First-principles data

LuCaBaAsO6 (P4_2/mmc) by MACE-MPA-0 (machine-learned potential) -> average volume per atom 13.1 Å³ per atom
Zr3Ge3N8 (C2), +1% (100) biaxial strain, out-of-plane dimension fixed by SevenNet-l3i5 (machine-learned potential) -> E(ε) − E(0) 2.526 meV atom⁻¹, average of the two in-plane principal stresses (tension taken as positive) 3.030 GPa